Computed values

Compound	System	Theory	Remark	Quadrupole coupling eQVzz/h of ⁹¹Zr [MHz]	Field-gradient asymmetry η
m-zirconia	(Y_{Zr} + H_{i}) complex, charge -1, spin 1/2, about C1 symmetry, nucleus: Zr with 7 O at 2.05 to 2.29 Å, 5.7 Å from the atom with the most spin	HSE06	not checked against measurements; this charge is never the stable one	-25.5	0.19